First-principles data

With HISS, we obtain for LaPt3Ge in P4mm a wavenumber of the lowest-lying optical phonon at the Brillouin zone centre (negative if imaginary) of 65.84 cm^-1.
With LDA, we obtain for fluorite-type H₂Ti (-1% [110] uniaxial strain) a wavenumber of the lowest-lying optical phonon at the Brillouin zone centre (negative if imaginary) of 1158 cm^-1.
With MEAM (force field), we obtain for NiV₈ in I4/mmm a wavenumber of the lowest-lying optical phonon at the Brillouin zone centre (negative if imaginary) of 121.2 cm^-1.
With SevenNet-l3i5 (machine-learned potential), we obtain for Hg₂Se₄TeZn₃ in R3m a wavenumber of the lowest-lying optical phonon at the Brillouin zone centre (negative if imaginary) of 20.03 cm^-1.
With PBEsol, we obtain for CoLiMgPb in F-43m a wavenumber of the lowest-lying optical phonon at the Brillouin zone centre (negative if imaginary) of 136.0 cm^-1.
Calculations on FNSiSnZn₆ in F-43m with HSE06 yield a wavenumber of the lowest-lying optical phonon at the Brillouin zone centre (negative if imaginary) of -141.1 cm^-1.
Calculations on C₈H₆Se₂ in P2₁/c with r²SCAN+D3(BJ) yield a wavenumber of the lowest-lying optical phonon at the Brillouin zone centre (negative if imaginary) of 33.92 cm^-1.
Calculations on Si-III with GFN1-xTB (tight binding) yield a wavenumber of the lowest-lying optical phonon at the Brillouin zone centre (negative if imaginary) of 141.8 cm^-1.
Calculations on Hf2TaNbS8 in P3m1 with rVV10 yield a wavenumber of the lowest-lying optical phonon at the Brillouin zone centre (negative if imaginary) of 17.94 cm^-1.
Calculations on BeCdZnSe3 in Imm2 with PET-OMAD-S (machine-learned potential) yield a wavenumber of the lowest-lying optical phonon at the Brillouin zone centre (negative if imaginary) of 50.19 cm^-1.
With MACE-MPA-0 (machine-learned potential), we obtain for Ba₂SrTe₄Y in P2/m a wavenumber of the lowest-lying optical phonon at the Brillouin zone centre (negative if imaginary) of 49.77 cm^-1.
With MACE-MPA-0+D3(BJ) (machine-learned potential), we obtain for Ba₂GaO₈Sc₃ in P3 a wavenumber of the lowest-lying optical phonon at the Brillouin zone centre (negative if imaginary) of -96.76 cm^-1.